indium gallium aluminum nitride InGaAl2N4 (#111), +4.5% biaxial strain in (100), no Poisson relaxation by HSE06@PBE → calculated Eg (direct) 2.538 eV